Simulation summary

tetragonal VMnPt4Al2 (space group P4mm, #99), [100], [001] shear strain component = +2.25% by PBEsol → electronic density of states near the Fermi level (within about 0.4 eV) 0.684 states/eV per atom, largest atomic spin magnetic moment 3.594 Bohr magnetons, strain energy E_s 2.029 meV atom⁻¹, shear stress 2.045 GPa
RhSn2 (space group Cmce), -1% biaxial strain in the (010) plane by TM → electronic density of states near the Fermi level (within about 0.4 eV) 0.378 states/eV per atom